Calculated properties

InGa$_4$AlN$_6$ [Cm, No. 8]; PBEsol; calculated widest gap near the Fermi level: 1.543 eV; calculated gap between filled and empty levels: 1.543 eV
hafnium oxide [P-3m1, No. 164], substitutional As impurity at the O site, 1 out of 18; PBE+D3(BJ); calculated widest gap near the Fermi level: 1.792 eV; calculated gap between filled and empty levels: 0.000 eV; vs measured: undoped HfO2 (monoclinic, P21/c): band gap = 5.8 eV
ScBi$_2$AlO$_6$ [R3, No. 146]; HSE06; calculated widest gap near the Fermi level: 4.091 eV; calculated gap between filled and empty levels: 4.091 eV
hafnium silicate [P-6m2, No. 187], substitutional P impurity at the O site (next to 1 Si), 1 out of 24; HSE06 (remark: doubtful); calculated widest gap near the Fermi level: 2.410 eV; vs measured: undoped HfSiO4 (amorphous): band gap = 6.0 eV